Calculated properties

- Cd0.25Zn0.75O/Mg0.1875Zn0.8125O, (0001) orientation, at the in-plane lattice constant of ZnO: HSE06 + SOC (remark: this method failed a lab check: barrier for holes) valence-band edge of Cd0.25Zn0.75O above that of Mg0.1875Zn0.8125O 0.204 eV
- C in place of Si at the interface of Al(001) on Si(001), 1.69×10¹⁴ per cm²: HSE06 (remark: the contact is strongly strained; an idealized interface; the same calculation in r2SCAN failed its lab check) solute segregation energy ΔE_seg referenced to a bulk-like site in Si -1.19 eV